| formula | space group | theory | volume per atom [Å³/atom] |
|---|---|---|---|
| MgZrPd | P-62m | MS0 | 19 |
| AuInSe2 | R-3m, No. 166 | PET-OMAD-S (machine-learned potential) | 27 |